Crystal, Symmetry, Functional, Density of states within about 0.4 eV of the Fermi energy [states/eV per atom]
Zn3Sn3Sb4P2, Cm, r2SCAN+SOC, 0.101